Simulation summary

[r2SCAN] monoclinic Y6C2TeSe3 (C2/m, no. 12): reflectance (450 nm) = 28 %, reflectance (550 nm) = 25 %, reflectance (633 nm) = 26 %, reflectance (650 nm) = 25 %
[r2SCAN] cubic GdRuGa3 (Pm-3m, no. 221): reflectance (450 nm) = 50 %, reflectance (550 nm) = 54 %, reflectance (633 nm) = 52 %, reflectance (650 nm) = 53 %
[r2SCAN] tetragonal Sr2Ir3AgSn4 (P-4m2, no. 115): reflectance (450 nm) = 43 %, reflectance (550 nm) = 55 %, reflectance (633 nm) = 58 %, reflectance (650 nm) = 60 %
[r2SCAN] tetragonal Sr2Pt4ZnSb3 (P-4m2, no. 115): reflectance (450 nm) = 47 %, reflectance (550 nm) = 51 %, reflectance (633 nm) = 51 %, reflectance (650 nm) = 51 %
[r2SCAN] orthorhombic OsB2 (Pmmn): reflectance (450 nm) = 46 %, reflectance (550 nm) = 56 %, reflectance (633 nm) = 52 %, reflectance (650 nm) = 51 %
[r2SCAN] monoclinic Ca2Au3Ge2 (C2/m, no. 12): reflectance (450 nm) = 51 %, reflectance (550 nm) = 56 %, reflectance (633 nm) = 56 %, reflectance (650 nm) = 55 %
[r2SCAN] CaPtZn2 (Pnma): reflectance (450 nm) = 46 %, reflectance (550 nm) = 54 %, reflectance (633 nm) = 58 %, reflectance (650 nm) = 59 %
[r2SCAN] tetragonal Ni12GaAs3 (P4/mmm, no. 123): reflectance (450 nm) = 55 %, reflectance (550 nm) = 67 %, reflectance (633 nm) = 71 %, reflectance (650 nm) = 71 %
[r2SCAN] orthorhombic Ca4InSn3 (Pmm2, no. 25): reflectance (450 nm) = 48 %, reflectance (550 nm) = 49 %, reflectance (633 nm) = 42 %, reflectance (650 nm) = 41 %
[r2SCAN] DyCuAs2 (P4/nmm): reflectance (450 nm) = 40 %, reflectance (550 nm) = 43 %, reflectance (633 nm) = 48 %, reflectance (650 nm) = 49 %
[r2SCAN] hexagonal MgAg6Al (P-6m2, no. 187): reflectance (450 nm) = 72 %, reflectance (550 nm) = 83 %, reflectance (633 nm) = 86 %, reflectance (650 nm) = 86 %
[r2SCAN] Mg2Au3 (Fdd2): reflectance (450 nm) = 71 %, reflectance (550 nm) = 71 %, reflectance (633 nm) = 71 %, reflectance (650 nm) = 72 %
[r2SCAN+rVV10] Sn4BiSb5 (I4/mmm): reflectance (450 nm) = 88 %, reflectance (550 nm) = 86 %, reflectance (633 nm) = 86 %, reflectance (650 nm) = 86 %
[r2SCAN] tetragonal RhAuZn2 (P4/mmm, no. 123): reflectance (450 nm) = 49 %, reflectance (550 nm) = 62 %, reflectance (633 nm) = 66 %, reflectance (650 nm) = 67 %
[r2SCAN] Ba2Rh2Sn2N (C2/m): reflectance (450 nm) = 39 %, reflectance (550 nm) = 42 %, reflectance (633 nm) = 46 %, reflectance (650 nm) = 46 %
[r2SCAN] tetragonal HfNi5Ge (P4/mmm, no. 123): reflectance (450 nm) = 58 %, reflectance (550 nm) = 62 %, reflectance (633 nm) = 63 %, reflectance (650 nm) = 63 %
[r2SCAN] tetragonal BaPd2AsP (I4/mmm, no. 139): reflectance (450 nm) = 34 %, reflectance (550 nm) = 40 %, reflectance (633 nm) = 41 %, reflectance (650 nm) = 41 %
[r2SCAN] orthorhombic La5NiSn2 (Pbam, no. 55): reflectance (450 nm) = 47 %, reflectance (550 nm) = 50 %, reflectance (633 nm) = 51 %, reflectance (650 nm) = 52 %
[r2SCAN] tetragonal Y2Sc2CSb2 (I4/mmm, no. 139): reflectance (450 nm) = 39 %, reflectance (550 nm) = 32 %, reflectance (633 nm) = 32 %, reflectance (650 nm) = 33 %
[r2SCAN] orthorhombic Sc3RuIn (Fmmm, no. 69): reflectance (450 nm) = 48 %, reflectance (550 nm) = 52 %, reflectance (633 nm) = 52 %, reflectance (650 nm) = 52 %
[r2SCAN] tetragonal Sc4ZrRh5 (P4/mmm, no. 123): reflectance (450 nm) = 31 %, reflectance (550 nm) = 43 %, reflectance (633 nm) = 55 %, reflectance (650 nm) = 56 %
[r2SCAN] trigonal Sc2Rh3In (P-3m1, no. 164): reflectance (450 nm) = 38 %, reflectance (550 nm) = 44 %, reflectance (633 nm) = 53 %, reflectance (650 nm) = 55 %
[r2SCAN+rVV10] monoclinic SbN2Se2 (C2/m, no. 12): reflectance (450 nm) = 31 %, reflectance (550 nm) = 27 %, reflectance (633 nm) = 26 %, reflectance (650 nm) = 27 %
[r2SCAN] orthorhombic PdAg2Au4 (Cmmm, no. 65): reflectance (450 nm) = 53 %, reflectance (550 nm) = 65 %, reflectance (633 nm) = 70 %, reflectance (650 nm) = 71 %